| compound | space group | experiment | theory | result |
|---|---|---|---|---|
| Y₂GaSn₃ | No. 38 | - | r2SCAN | density 6.59 g/cm³; energy above competing phases 77 meV/atom; cohesive energy 4.07 eV/atom; states at Fermi level 0.55 per eV per atom |
| SrSbS₂Cl | No. 62 | - | r2SCAN+rVV10 | density 3.92 g/cm³; cohesive energy 3.96 eV/atom |
| CaIrGeH | No. 129 | - | r2SCAN | density 7.88 g/cm³; energy above competing phases 40 meV/atom; cohesive energy 4.55 eV/atom; states at Fermi level 0.18 per eV per atom |
| SrPdN | No. 131 | - | r2SCAN | density 6.15 g/cm³; energy above competing phases 43 meV/atom; states at Fermi level 0.40 per eV per atom |
| Zr2CS MAX phase | P63/mmc | density = 6.2 g/cm³ | r2SCAN+rVV10 | density 6.10 g/cm³; energy above competing phases -54 meV/atom; cohesive energy 7.28 eV/atom; states at Fermi level 0.17 per eV per atom |
| Pt₃In₅Bi | No. 156 | - | r2SCAN+rVV10 | density 11.31 g/cm³; energy above competing phases 23 meV/atom; cohesive energy 4.31 eV/atom; states at Fermi level 0.35 per eV per atom |
| LiPt₂Zn | No. 123 | - | r2SCAN | density 14.43 g/cm³; energy above competing phases 41 meV/atom; cohesive energy 4.21 eV/atom; states at Fermi level 0.27 per eV per atom |
| chalcopyrite NaPN2 | I-42d | - | r2SCAN | density 3.17 g/cm³; energy above competing phases -210 meV/atom; cohesive energy 4.31 eV/atom |